1. amorphous SiO2, one H2O molecule, at one cell's bottleneck, in a ring of 11 Si and 11 O atoms, centred 2.18 Å from the nearest atom of the undisturbed glass, closest contact H to O 1.71 Å, at the transition state: r2SCAN+rVV10 (remark: a learned potential made the glass; a lower path may be missing; the top is approximate, as no saddle converged) harmonic wavenumber of the guest with the glass held still (highest mode) 3890 cm-1, harmonic wavenumber of the guest with the glass held still (2nd highest mode) 3770 cm-1, harmonic wavenumber of the guest with the glass held still (3rd highest mode) 1580 cm-1, harmonic wavenumber of the guest with the glass held still (4th highest mode) 540 cm-1, harmonic wavenumber of the guest with the glass held still (5th highest mode) 390 cm-1, harmonic wavenumber of the guest with the glass held still (6th highest mode) 320 cm-1
2. As dangling bond (backed by one As, one Ga and one In) with added Cl near the interface of Al2O3 on As-terminated In0.5Ga0.5As(001), d = 0.9 Å into In0.5Ga0.5As, interface 1: upper As-term. In0.5Ga0.5As(001)/Al2O3: r2SCAN (remark: one site in one model; a lower structure may be missing; the passivant doesn't stay bonded at the defect; the defect moves or rebonds away from this site; the same calculation in HSE06 missed its lab check) transition level above valence band of In0.5Ga0.5As (-1/-2) 0.15 eV
3. CO2 adsorbed on fluorinated α-Al2O3(0001), with 15.3 bridging F per nm², coverage 0.73 per nm², intact: rev-vdW-DF2//r2SCAN+rVV10 (remark: not checked against measurements) adsorption energy (negative if bound) -0.14 eV
4. substrate-free HfO2 film with a thickness of 6 cation layers, cut parallel to the (001) plane of the polar Pca21 crystal, clean slab at -1.5% equibiaxial strain, polar axis along [001], surfaces named for the initial (as-cut) polarization direction: r2SCAN+rVV10 (remark: not checked against measurements; the film left that phase as it relaxed, and what it became depends on the search; the k-mesh can miss a band edge) ionisation energy (polarization's positive face) 7.58 eV, ionisation energy (polarization's negative face) 7.58 eV, electron affinity (polarization's positive face) 3.36 eV, electron affinity (polarization's negative face) 3.36 eV, computed band gap (counting any surface states) 4.22 eV